{"formula": "BaAg5(0001) (P6/mmm) grown on MgO(100) (Fm-3m), lattice match 2", "xc": "r2SCAN+rVV10", "shortest nearest-neighbor distance across the interface [Å]": 2.62, "interfacial dipole shift [eV]": 1.28}
{"formula": "LaCu2(10-11) (P6/mmm) grown on SrTiO3(100) (Pm-3m)", "xc": "r2SCAN+rVV10", "shortest nearest-neighbor distance across the interface [Å]": 2.51, "interfacial dipole shift [eV]": -0.798}